HfWC2 (P-3m1)
functional: GGA-PBE
volume per atom: 11.8 Å3/atom

InP
functional: GGA-PBE
theoretical smallest direct gap: 0.425 eV
measured: band gap 1.35 eV (sphalerite, at Γ)

ordered Zr$_{0.5}$Ti$_{0.5}$N (P4/mmm)
functional: PET-OMAD-S (machine-learned potential)
modulus of rigidity (Hill average): 145.3 GPa
modulus of elasticity (Hill average): 366.8 GPa
ω$_{max}$(Γ) of the simulation cell: 586.8 1/cm
TiN–ZrN mixing energy (Fm$\bar{3}$m endmembers as reference): 76.44 meV per atom
Poisson's ratio ν$_H$ in the Hill approximation: 0.262
longitudinal sound velocity v$_l$ (polycrystalline): 8.315 km/s

AlRhRuTa (P4mm)
functional: PET-OMat-S (machine-learned potential)
bulk modulus K: 210 GPa